r²SCAN predicts that AlP (F-43m) with Zn replacing 3.12% of the Al atoms (7.6×10²⁰ cm⁻³) (ordered neutral dopants, r2SCAN lattice parameters of the pristine host, site symmetry -43m) (remark: not checked against measurements) has a mean nearest-neighbor distance of Zn of 2.375 Å, a displacement of Zn from the lattice site of 0.00 Å and a mean nearest-neighbor distance of the replaced atom in the undoped host of 2.372 Å.